compound; symmetry; case; theory; remark; result
permingeatite (Cu3SbSe4); -; Te_{Cu} (site 2 of 2), 1 in 12; r²SCAN; -; energy of substitution 1.90 eV
K2CdGeSeS3; Cm, No. 8; -; PBEsol; -; mean atomic volume 24.6 A^3/atom
LaY3Te4O4; C2, No. 5; -; PBEsol; -; "DOS near E_F (about ±0.4 eV) 0.222 states/eV per atom; E_mix (ref. LaTeO and YTeO, both Cmce) 5.889 meV per atom"
SrCu3O4; Cmmm, No. 65; neutral Cu_{i}, 32-atom cell, from the pure elements; MACE-MPA-0 (machine-learned potential); -; defect formation energy 0.99 eV
Li6UO6; R-3m, No. 166; (10-11) facet, 5.2 Å film; HSE06; -; "average nearest-neighbor distance 1.912 Å; separation of the film's two opposite outermost atomic planes 3.398 Å; minimum distance between any two atoms 1.884 Å"
CeAgCd2; Fm-3m; -; HISS; -; calculated E_gap 0.00 eV
Na2BiSbO4; C2; Cl substituting for O (3-fold site), 1 in 16; WC; doubtful: it includes the strain energy of another functional's geometry; energy of substitution 1.67 eV
GeHfO3; R3m, No. 160; (11-20) facet, 5.8 Å film; r2SCAN+D3(BJ); -; VBM depth below vacuum 6.43 eV
Sb2AsS2; C2/m; -; rVV10; -; "unit-cell parameter a 11.00 Å; lattice constant b 4.041 Å; lattice parameter c 12.72 Å; β (conventional cell) 114.7 deg"
wolframite-type MgMoO4; P2/c, No. 13; Pd_{Mg}, 1 in 4; WC; -; "total spin moment per cell 2 μ_B; max. atomic spin moment m_s 1.129 μ_B"
Sr3NBi; P6_3/mmc, No. 194; -; PBEsol; -; formation energy from the elements -0.94 eV/atom
SrNi4Ga2; I4/mcm, No. 140; (1 0 1) facet, 5.2 Å film; r²SCAN; -; calculated E_gap 0.00 eV
cubic Laves phase TaCo2; -; Ir_{Co}, 1 in 16; r²SCAN; -; "unit-cell parameter a 6.793 Å; ⟨d_NN⟩ (dopant site, 6-fold coordination) 2.470 Å; ΔV/V (per-atom volumes) 1.719 %"
Zr2Se3Te; Cm, No. 8; -; TASK; -; calculated E_gap 0.46 eV
Rb2ReBr6; Fm-3m, No. 225; -; revTPSS; not the ground state; max. atomic spin moment m_s 2.351 μ_B
BaCuBiTe3; P21/m; (010) surface, 13.2 Å film; PET-OMat-S+D3(BJ) (machine-learned potential); -; E_surf 0.53 J/m2